Task: estimate the r2SCAN with HSE06 band edges result for Cl on O's site in scheelite-type ScVO4 [I41/a] (in the growth that favours it most).
Answer: formation energy with Fermi level in mid gap 1.25 eV

Task: estimate the r2SCAN with HSE06 band edges result for antisite germanium on the silicon sublattice in Zn2GeSiN4 [I-4, #82] (μi fixed by the host's decomposition phases).
Answer: formation energy with Fermi level in mid gap 0.07 eV

Q: What does r2SCAN with HSE06 band edges give for Mg on Cu's site in LaCuHf2N4 [Cmcm] (in equilibrium with the phases into which the crystal would decompose) (remark: further charges may be stable)?
A: The formation energy with Fermi level in mid gap is 0.52 eV.

Task: estimate the r2SCAN with HSE06 band edges result for a titanium substitutional on niobium in ferroelectric SrBi2Nb2O9 (growth conditions most conducive to defect formation) (remark: further charges may be stable).
Answer: formation energy with Fermi level in mid gap 0.40 eV

Task: estimate the r2SCAN with HSE06 band edges result for a chlorine substitutional on oxygen in Y3TaO7 [C2221, #20] (8c site (0.18, 0.37, 0.54), most favorable growth conditions for this defect) (remark: further charges may be stable).
Answer: formation energy with Fermi level in mid gap 0.62 eV

Q: What does r2SCAN with HSE06 band edges give for a tungsten substitutional on tantalum in ScTaO4 [Pnc2, #30] (growth conditions most conducive to defect formation) (remark: further charges may be stable)?
A: The formation energy with Fermi level in mid gap is -0.75 eV.

Q: What does r2SCAN with HSE06 band edges give for Gd on Mg's site in Mg3BN3 [P63/mmc] (site 2b at 0 0 0.25, in the growth that favours it most)?
A: The formation energy with Fermi level in mid gap is 0.35 eV.

Q: What does r2SCAN with HSE06 band edges give for a manganese substitutional on yttrium in Ba2Y2O5 [C2/m, #12] (growth conditions most conducive to defect formation) (remark: further charges may be stable)?
A: The formation energy with Fermi level in mid gap is 1.89 eV.

Q: What does r2SCAN with HSE06 band edges give for an aluminum substitutional on hafnium in HfSnO4 [Cmmm, #65] (growth conditions most conducive to defect formation) (remark: further charges may be stable)?
A: The formation energy with Fermi level in mid gap is 1.13 eV.

Task: estimate the r2SCAN with HSE06 band edges result for a barium interstitial in BaIn2O4 [P21/m, #11] (growth conditions most conducive to defect formation) (remark: further charges may be stable).
Answer: formation energy with Fermi level in mid gap 0.50 eV

Task: estimate the r2SCAN with HSE06 band edges result for a chlorine substitutional on oxygen in ordered Ga1.75Al0.25O3 [P-1, #2] (Wyckoff position 2i (0.2, 0.47, 0.7), at the chemical potential limit that most favours the defect) (remark: further charges may be stable).
Answer: formation energy with Fermi level in mid gap 0.30 eV

Task: estimate the r2SCAN with HSE06 band edges result for a cobalt substitutional on hafnium in ordered Hf0.75Zr0.25O2 [I-42m, #121] (4d site at (0, 0.5, 0.25), at the chemical potential limit giving the lowest defect formation energy) (remark: further charges may be stable).
Answer: formation energy with Fermi level in mid gap 0.14 eV

Task: estimate the r2SCAN with HSE06 band edges result for a silicon substitutional on vanadium in tetragonal LaVO4 [I41/amd, #141] (growth conditions most conducive to defect formation) (remark: further charges may be stable).
Answer: formation energy with Fermi level in mid gap 0.87 eV

Q: What does r2SCAN with HSE06 band edges give for Sm on Mg's site in Mg2SiO4 [P-3m1] (site 1a at 0 0 0, in the growth that favours it most) (remark: further charges may be stable)?
A: The formation energy with Fermi level in mid gap is -1.04 eV.

Q: What does r2SCAN with HSE06 band edges give for interstitial V in scheelite-type YVO4 [I41/a] (in the growth that favours it most)?
A: The formation energy with Fermi level in mid gap is -0.01 eV.

Task: estimate the r2SCAN with HSE06 band edges result for Cl on O's site in Zn4O(AsO4)2 [P21/c] (site 4e at 0.49 0.17 0.01, in the growth that favours it most).
Answer: formation energy with Fermi level in mid gap -0.24 eV

Q: What does r2SCAN with HSE06 band edges give for Ta on Nb's site in Li4TaNb3O12 [R3] (site 3a at 0 0 0.11, in the growth that favours it most) (remark: further charges may be stable)?
A: The formation energy with Fermi level in mid gap is -0.02 eV.

Q: What does r2SCAN+rVV10 with HSE06 band edges give for a chlorine substitutional on sulfur in SrSbS2F [P-1, #2] (Wyckoff position 2i (0.22, 0.96, 0.19), at the chemical potential limit that most favours the defect) (remark: further charges may be stable)?
A: The formation energy with Fermi level in mid gap is 0.08 eV.

Q: What does r2SCAN with HSE06 band edges give for V on W's site in RbLaW2O8 [C2/m] (site 4i at 0.3 0 0.07, in the growth that favours it most)?
A: The formation energy with Fermi level in mid gap is 0.83 eV.

Task: estimate the r2SCAN with HSE06 band edges result for a tungsten substitutional on gallium in ZnInGaO4 [R3m, #160] (growth conditions most conducive to defect formation) (remark: further charges may be stable).
Answer: formation energy with Fermi level in mid gap -1.18 eV

Q: What does r2SCAN with HSE06 band edges give for a titanium substitutional on aluminum in YAlF6 [Fm-3m, #225] (growth conditions most conducive to defect formation)?
A: The formation energy with Fermi level in mid gap is -0.62 eV.

Task: estimate the r2SCAN with HSE06 band edges result for a gadolinium substitutional on cadmium in Mg5CdS6 [C2/m, #12] (growth conditions most conducive to defect formation) (remark: further charges may be stable).
Answer: formation energy with Fermi level in mid gap -0.39 eV

Q: What does r2SCAN with HSE06 band edges give for a vanadium interstitial in tetragonal scheelite BiVO4 [I41/a, #88] (growth conditions most conducive to defect formation)?
A: The formation energy with Fermi level in mid gap is 0.05 eV.

Task: estimate the r2SCAN with HSE06 band edges result for the hydrogen interstitial in Ba4RhSbO8 [Cmmm, #65] (growth conditions most conducive to defect formation) (remark: further charges may be stable).
Answer: formation energy with Fermi level in mid gap 0.40 eV